| Formula | Symmetry | Case | Theory | Remark | Ratio of the ideal strength to the Young's modulus |
|---|---|---|---|---|---|
| GeTe | R3m | polar rhombohedral structure, in tension along [10-10], other stresses relaxed | r2SCAN meta-GGA | this method missed its lab check; the functionals may not fail in the same way | 0.017 |
| Al$_2$O$_3$ (aluminum oxide) | R$\bar{3}$c | corundum phase, [10$\bar{1}$0] compression, transverse and shear stresses relaxed | r2SCAN meta-GGA | not checked against measurements; in r2SCAN an instability sets in before the peak | 0.459 |
| SiO2 | P3121 | α-quartz structure, in tension along [10-1-1], other stresses relaxed | r2SCAN meta-GGA | this method missed its lab check; the functionals may not fail in the same way; the indices depend on the axes' setting, which may be turned 180° about c from the usual one | 0.040 |